First-principles data

* near-interface oxygen vacancy in a-SiO2/a-InGaZnO4, structural model 2, 0.5 Å into the amorphous InGaZnO4 from interface 2, total charge +1, reaction: H in the O vacancy → the vacancy + H on a nearby anion: DFT-HSE06 (remark: one path at one site in one model; may include a change elsewhere in the stack; not checked against measurements) forward reaction barrier 1.06 eV, reverse activation energy 0.43 eV, total-energy change from initial to final state 0.62 eV
* a Si dangling bond (backed by three O) near the interface of SiO2 on Si(001) (model 3), 3.6 Å into the amorphous SiO2 from interface 2, total charge 0, reaction: Si• + H2 → Si-H + H: LC-ωPBE (remark: one path at one site in one model; the same calculation in HSE06 missed its lab check) forward reaction barrier 0.52 eV, reverse activation energy 0.27 eV, total-energy change from initial to final state 0.25 eV
* three-coordinated Si defect (2 × Si, 1 × O neighbors) near the interface of Si(001) with a SiO2/HfO2 stack, SiO2 next to the Si, 0.6 Å into the Si from interface 1, the upper (001) face of Si against SiO2, total charge 0, reaction: Si-H + NH3 → Si-NH2 + H2: RPBE (remark: one path at one site in one model; an end point may not be fully relaxed; not checked against measurements) forward reaction barrier 1.12 eV, reverse activation energy 1.20 eV, total-energy change from initial to final state -0.08 eV
* near-interface Si dangling bond backed by three N, Si3N4 on the polar faces of GaN, 1.0 Å into the amorphous Si3N4 from interface 2, the N face, (000-1), of GaN against Si3N4, total charge 0, reaction: Si-H + NH3 → Si-NH2 + H2: RPBE (remark: one path at one site in one model; not checked against measurements) forward reaction barrier 1.86 eV, reverse activation energy 1.15 eV, total-energy change from initial to final state 0.71 eV
* an O vacancy near the interface of amorphous Al2O3 on amorphous In3GaZn2O8, 5.1 Å into the amorphous Al2O3 from interface 2, total charge +1, reaction: H in the O vacancy → the vacancy + H on a nearby anion: DFT-r2SCAN (remark: one path at one site in one model; not checked against measurements) forward reaction barrier 2.21 eV, reverse activation energy 0.66 eV, total-energy change from initial to final state 1.55 eV
* 2Ga+1Al-backed N dangling-bond trap near SiO2 on polar-face Al0.25Ga0.75N, 0.8 Å into the Al0.25Ga0.75N from interface 2, the N face, (000-1), of Al0.25Ga0.75N against SiO2, total charge 0, reaction: N• + H2 → N-H + H: DFT-HSE06 (remark: one path at one site in one model; the start is hardly a minimum; the reactants have a lower arrangement; not checked against measurements) forward reaction barrier 0.01 eV, total-energy change from initial to final state -0.75 eV
* regular network Si-O bond near the interface of a-SiO2 with an a-HfO2 overlayer, 1.3 Å into the amorphous SiO2 from interface 1, total charge 0, reaction: Si-O + a free H atom → Si• + H-O: LC-ωPBE (remark: one path at one site in one model; the bonds that change differ from those named; the path may cross electronic states; an end point may not be fully relaxed; more than one step, with one saddle converged; not checked against measurements) forward reaction barrier 2.21 eV
* an O vacancy near the interface of amorphous HfO2 on amorphous In2O3, 5.4 Å into the amorphous HfO2 from interface 1, total charge +1, reaction: H in the O vacancy → the vacancy + H on a nearby anion: DFT-r2SCAN (remark: one path at one site in one model; not checked against measurements) forward reaction barrier 2.39 eV